According to HSE03, a slab model of the (010) surface of AuAsTe (~8 Å thick, indexed on the ordered crystal's axes, outermost As replaced by Sb) has a work function of 4.51 eV.
According to vdW-DF-cx, a slab model of the (110) surface of Y2NiZn intermetallic (ca. 10 Å thick, outermost yttrium exchanged for scandium) has a work function of 2.86 eV.
At the DFT (r2SCAN) level, the (110) surface plane of orthorhombic La2CoPtGe4 (lanthanum cobalt platinum germanide) (space group Amm2) (film thickness 6.1 Å) shows a work function of 3.87 eV.
At the DFT (r2SCAN) level, the (110) surface plane of tetragonal SrLa5In4 intermetallic (space group P4/mmm) (film thickness 5.5 Å) shows a work function of 2.97 eV.
According to hybrid DFT (HSE06), the (10-10) surface of NiSn (space group P63/mmc) (13.6 Å film) has a work function of 4.17 eV.
According to DFT (PBEsol), the (100) surface plane of tetragonal ScPd7Ga2 intermetallic (space group I4/mmm) (film thickness 4.0 Å) has a work function of 4.60 eV.
According to DFT (r2SCAN), the (100) surface of ZrWGe (space group Pnma) (14.0 Å film) has a work function of 3.11 eV.
At the DFT (r2SCAN) level, the (11-20) surface plane of rhombohedral NiPtO3 (nickel platinum oxide) (space group R-3) (film thickness 5.1 Å) (remark: not the ground state) shows a work function of 6.77 eV.